Cr3Si-type V3As by HSE06 -> lowest optical phonon at the zone centre (negative if imaginary) 157.0 cm⁻¹
Mg2AsP7 (space group No. 1), +1% biaxial strain parallel to (001) by GGA-PBEsol -> lowest optical phonon at the zone centre (negative if imaginary) 108.6 cm⁻¹
MoWS6 (space group No. 85) by HSE06 -> lowest optical phonon at the zone centre (negative if imaginary) 11.20 cm⁻¹
diphosphorus triselenide (space group No. 164), using the As2Se3 cell parameters by r2SCAN+D3(BJ) -> lowest optical phonon at the zone centre (negative if imaginary) -148.2 cm⁻¹
ScCo2Hf (space group No. 225) by GGA-PBEsol -> lowest optical phonon at the zone centre (negative if imaginary) 165.5 cm⁻¹
stannite Cu2CdSiTe4 (space group I-42m), +3% biaxial strain in the (110) plane, other dimensions held by SevenNet-l3i5+D3(BJ) (machine-learned potential) -> lowest optical phonon at the zone centre (negative if imaginary) 43.48 cm⁻¹
Mg2Zr2Zn (space group No. 139) by HSE06 -> lowest optical phonon at the zone centre (negative if imaginary) 80.09 cm⁻¹
Ag2ZrCl6 (space group No. 148) by GGA-PBEsol -> lowest optical phonon at the zone centre (negative if imaginary) 36.64 cm⁻¹, mean electronic relative permittivity 4.425, long-wavelength refractive index (mean over directions) 2.104, birefringence (extraordinary less ordinary index) 0.084
Ni3In2Ge (space group No. 191), -2.4% biaxial strain parallel to (11-20) by r²SCAN -> lowest optical phonon at the zone centre (negative if imaginary) -53.85 cm⁻¹
Cd2HgSe3 (space group No. 44) by PET-OMat-S (machine-learned potential) -> lowest optical phonon at the zone centre (negative if imaginary) 27.47 cm⁻¹, mean lattice thermal conductivity at 300 K 1.984 W/(m K), mean lattice thermal conductivity at 300 K with a single isotope of each element 1.998 W/(m K)
BaCd5 (space group P6/mmm) by PET-OMat-S (machine-learned potential) -> lowest optical phonon at the zone centre (negative if imaginary) 18.00 cm⁻¹
LiIrBi2O6 (space group No. 146), -3.6% biaxial strain parallel to (11-20) by r²SCAN -> lowest optical phonon at the zone centre (negative if imaginary) 89.44 cm⁻¹
In2Ga3P3As2 (space group No. 160) by GGA-PBEsol -> lowest optical phonon at the zone centre (negative if imaginary) 37.02 cm⁻¹
MgScNO (space group No. 123) by PET-OMAD-S (machine-learned potential) -> lowest optical phonon at the zone centre (negative if imaginary) 249.5 cm⁻¹, mean lattice thermal conductivity at 300 K 23.24 W/(m K), lattice thermal conductivity across the c axis at 300 K 24.03 W/(m K), lattice thermal conductivity along the c axis at 300 K 21.66 W/(m K), mean lattice thermal conductivity at 300 K with a single isotope of each element 23.88 W/(m K)
CsSbTe2 (space group No. 160) by GGA-PBEsol -> lowest optical phonon at the zone centre (negative if imaginary) 47.06 cm⁻¹
InGaP2 (space group No. 160) by r²SCAN -> lowest optical phonon at the zone centre (negative if imaginary) 48.34 cm⁻¹, mean lattice thermal conductivity at 300 K 31.84 W/(m K), lattice thermal conductivity across the c axis at 300 K 33.57 W/(m K), lattice thermal conductivity along the c axis at 300 K 28.39 W/(m K), mean lattice thermal conductivity at 300 K with a single isotope of each element 32.56 W/(m K)
Ga4NP2Sb (space group No. 156), +2% strain along the [1-100] axis, no transverse cell relaxation by r²SCAN -> lowest optical phonon at the zone centre (negative if imaginary) 47.71 cm⁻¹
CuIn4 (space group No. 221) by GGA-PBEsol -> lowest optical phonon at the zone centre (negative if imaginary) -33.35 cm⁻¹
Sr2Ir3Ge (space group No. 166) by GGA-PBEsol -> lowest optical phonon at the zone centre (negative if imaginary) -55.46 cm⁻¹
HfTiN2O (space group I4mm) by SevenNet-0 (machine-learned potential) -> lowest optical phonon at the zone centre (negative if imaginary) 122.5 cm⁻¹
Zr2NiPb (space group P21/m) by MACE-MPA-0 (machine-learned potential) (remark: doubtful: it relaxed to a cell whose proportions differ from the given one's by over 8%) -> lowest optical phonon at the zone centre (negative if imaginary) 53.18 cm⁻¹
SnGe6Si (space group No. 156) by LDA -> lowest optical phonon at the zone centre (negative if imaginary) 45.18 cm⁻¹
HfTiPd2W2 (space group Imm2) by GGA-PBEsol -> lowest optical phonon at the zone centre (negative if imaginary) -33.20 cm⁻¹
HgCd2S2Se (space group R3m) by PET-OMAD-S (machine-learned potential) -> lowest optical phonon at the zone centre (negative if imaginary) 26.04 cm⁻¹